Calculated properties

r2SCAN+SOC run on Mg3MnN4 [Pmn2_1, No. 31] finished: magneto-crystalline anisotropy energy density K_MCA = 0.012 MJ/m³, magneto-crystalline anisotropy energy E_MCA = 0.0071 meV per magnetic atom